First-principles data

Crystal; Case; Theory; Enthalpy of mixing from the two-dimensional end members In3GaSe4 and In3GaTe4 of the same structure type [meV per atom]
GaIn3Te2Se2; 2D form; DFT (PBEsol); 14.01